r2SCAN run on Y2AuGa (Amm2) finished: cell volume per atom = 23.8 Å³/atom
r2SCAN+rVV10 run on BaLa4S6 (Cmcm) finished: cell volume per atom = 27.6 Å³/atom
r2SCAN+rVV10 run on Zr5Bi4 (I4/m) finished: cell volume per atom = 27.0 Å³/atom
r2SCAN+rVV10 run on TlPuSn2Cl8 (P-1) finished: cell volume per atom = 30.4 Å³/atom